- Y6CrSi2S14 (No. 1), T = 300 K: r2SCAN meta-GGA κ_L along a 1.7 W/m-K, phonon thermal conductivity along b 1.6 W/m-K, lattice thermal conductivity along the c axis 1.6 W/m-K
- LaSb3O9 (No. 63), T = 300 K: r2SCAN meta-GGA κ_L along a 8.9 W/m-K, phonon thermal conductivity along b 7.2 W/m-K, lattice thermal conductivity along the c axis 5.2 W/m-K